First-principles data

Co₂NiAl₃ (space group P3m1, no. 156), Va_Al⁰ defect (next to 6 Al, 3 Co and 3 Ni), 54-atom host supercell, chemical potentials taken from the elemental phases by PBEsol => formation energy 2.10 eV
Hf4NiSi (space group I422) by HSE06 => near-Fermi-level density of states (DOS, window half-width ≈ 0.4 eV) 0.728 states/eV per atom
TaSn2SSe5 (space group Cm), neutral F interstitial, 27-atom cell, from the pure elements by rev-vdW-DF2 (remark: doubtful: it includes the strain energy of another functional's geometry) => formation energy -1.71 eV
La₄Po₃Te (space group Pm-3m, no. 221) by WC => calculated bandgap energy 0.00 eV
MnV₂O₄ (space group I4₁/amd, no. 141), Pb_V defect, 1-in-8 replacement by r2SCAN-L (remark: not the ground state; doubtful: it includes the strain energy of another functional's geometry) => substitutional energy 3.78 eV
ordered Cd₀.₂₅Hg₀.₇₅S₀.₅Te₀.₅ (space group Amm2, no. 38) by PBEsol => formation energy -0.24 eV atom⁻¹
AgSnBi (space group R-3m), (11-20) surface, 9.0 Å film by PBEsol => work function φ 4.34 eV
CaHgBr₂ (space group R-3m, no. 166), (11-20) surface, film 8.3 angstroms in thickness by MVS => calculated E_g^dir 2.460 eV
TaPt₂ (space group Pnma, no. 62) by r2SCAN => cell parameter a 4.947 angstrom, lattice parameter b 4.515 angstrom, cell parameter along the c axis 8.537 angstrom, mass per unit volume 19.90 g/cc, mean nearest-neighbour (NN) spacing 2.715 angstrom, separation of the closest pair of atoms 2.699 angstrom
Mg₄La₂PtAg (space group Amm2, no. 38), (110) surface, film 3.9 angstroms in thickness by r2SCAN => mean nearest-neighbour (NN) spacing 2.820 angstrom, vertical distance between the film's topmost and bottommost nuclei 2.901 angstrom, separation of the closest pair of atoms 2.741 angstrom
CdZn4Se2Te3 (space group R3m), (11-20) surface, 8.4 Å film by HSE06 => electron affinity (EA) 3.43 eV
ordered Ga₀.₅Al₀.₅P₀.₅As₀.₅ (space group P3m1, no. 156), (11-20) surface, film 7.8 angstroms in thickness by r2SCAN => calculated E_g^dir 2.123 eV
Hg₂ZnTe₃ (space group P3m1, no. 156), (11-20) surface, film 6.7 angstroms in thickness by PBEsol => surface energy per unit area 0.21 J/m^2
ZnSiO₃ (space group R32, no. 155) by r2SCAN => cell parameter a 4.909 angstrom, cell parameter along the c axis 12.75 angstrom
BaCo₂Ga₅ (space group Immm, no. 71), (100) surface, film 4.0 angstroms in thickness by HSE06 => calculated bandgap energy 0.00 eV
MgZn₅SSe₅ (space group Pm, no. 6) by r2SCAN => average electron effective mass 0.15 m_0
TiPtCuAl (space group F-43m, no. 216) by PBEsol => near-Fermi-level density of states (DOS, window half-width ≈ 0.4 eV) 0.434 states/eV per atom
BaAgSbSe₃ (space group P2₁/m, no. 11), Pb_Sb defect, 1-in-4 replacement by SevenNet-0 (machine-learned potential) => substitutional energy -0.52 eV
Mg₂GeSe₄ (space group I-42m, no. 121), Se_Ge⁰ defect, 35-site supercell by mBJ => calculated largest eigenvalue gap in the neighborhood of the Fermi level 1.346 eV, calculated gap between the highest occupied and lowest unoccupied levels 1.346 eV; vs expt.: undoped Mg2GeSe4 (orthorhombic, Pnma): band gap 2.02 eV (single crystal)
Bi₅S₈ (space group F-43m, no. 216), Biᵢ⁰ defect, 26-site supercell by PBEsol => near-Fermi-level density of states (DOS, window half-width ≈ 0.4 eV) 0.131 states/eV per atom
ordered InTe₀.₅S₀.₅ (space group Pmn2₁, no. 31), (110) surface, film 6.3 angstroms in thickness by AM05 => ionisation energy 5.08 eV
Sr2In3Bi2 (space group C2/m), (110) surface, 4.7 Å film by N12 => calculated bandgap energy 0.00 eV
MoCo₈ (space group I4/mmm, no. 139), Nᵢ⁰ defect, 27-atom simulation cell, Co-rich chemical potentials by r2SCAN => formation energy -0.14 eV
Li₂Ta₃N₅ (space group C2/m, no. 12), Nb_Ta defect (site 2 of 3), 5.56% Nb-doped by HSE06 => near-Fermi-level density of states (DOS, window half-width ≈ 0.4 eV) 0.090 states/eV per atom